## Y₄As₂PSb (space group Cmmm)
vdW-DF-C09 results
DOS near E_F (about ±0.4 eV): 0.147 states/eV per atom

## Au2InSn3 (space group P-6m2), neutral In-on-Au antisite (next to 1 Au, 1 In and 6 Sn), 36-atom cell
rMS-RPBEl results
DOS near E_F (about ±0.4 eV): 0.414 states/eV per atom

## La₃Ir₇Cu₂ (space group C2/m), neutral point defect Cu_La (20-fold site), calculated in a cell of 36 atoms
HSE06 results
DOS near E_F (about ±0.4 eV): 0.530 states/eV per atom

## CaIn₂SnTe₄ (space group P2/m), point defect Pb_In (site 2 of 2), substitution level 1/8
optB86b-vdW results
DOS near E_F (about ±0.4 eV): 0.418 states/eV per atom

## Al₈C₃N₄ (space group R3̄m), point defect Br_C (4-fold site), substitution level 1/9
r²SCAN results
DOS near E_F (about ±0.4 eV): 0.136 states/eV per atom

## CaAu2GaAl (space group P4/nmm)
rMS-RPBEl results
DOS near E_F (about ±0.4 eV): 0.400 states/eV per atom

## CaB2NbO6 (space group R-3)
r2SCAN-L results
DOS near E_F (about ±0.4 eV): 0.694 states/eV per atom

## Mn₂FeAs (space group F4̄3m)
WC results
DOS near E_F (about ±0.4 eV): 0.755 states/eV per atom
spin polarization near the Fermi level: 76.52 %
largest local magnetic moment (spin contribution): 2.547 μB

## UOs₃B₂ (space group P6/mmm), neutral point defect U_Os, calculated in a cell of 36 atoms
r²SCAN results
DOS near E_F (about ±0.4 eV): 0.591 states/eV per atom
spin polarization near the Fermi level: 37.29 %
cell spin magnetic moment: 7.764 μB
largest local magnetic moment (spin contribution): 1.639 μB

## Ca3GaO (space group Pm-3m), Pb substituting for Ga, 1 in 7
r2SCAN+SOC results
DOS near E_F (about ±0.4 eV): 0.497 states/eV per atom

## Zr10ZnCdPb6 (space group P-31m)
LAK results
DOS near E_F (about ±0.4 eV): 0.676 states/eV per atom

## Ag₇Al (space group P4/mmm), point defect Zn_Al, substitution level 1/4
r²SCAN results
remark: doubtful
DOS near E_F (about ±0.4 eV): 0.289 states/eV per atom